First-principles data

- CoFe$_4$V(111) surface (space group P4/mmm, no. 123): r²SCAN surface energy per unit area 2.79 J m⁻²